InGa2Sb3As6 in P3m1, in the InGa2Al3As6 lattice | PBEsol | calculated energy band gap: 0.0 eV